Task: estimate the r2SCAN+rVV10 result for Ca2As2O7 in C2, #5.
Answer: magnetic moment 0.00 μB per atom

Q: What does r²SCAN give for Sc4ZrN4 in C2/m?
A: The magnetic moment is 0.00 μB per atom.

Q: What does r²SCAN give for TbNi3B2 in P6/mmm, #191 (remark: 4f moments left out)?
A: The magnetic moment is 0.00 μB per atom.

Q: What does r2SCAN+rVV10 give for Rh5Bi8 in P2/m?
A: The magnetic moment is 0.00 μB per atom.

Q: What does r2SCAN+rVV10 give for SrSn2As2 in R-3m, #166?
A: The magnetic moment is 0.00 μB per atom.

Q: What does r²SCAN give for Hf3ZrO6 in Cmm2, #35?
A: The magnetic moment is 0.00 μB per atom.

Q: What does r²SCAN give for Pt2GaGe in P21/c, #14?
A: The magnetic moment is 0.00 μB per atom.

Task: estimate the HSE06 result for CsMgPO4 in Pnma, #62.
Answer: magnetic moment 0.00 μB per atom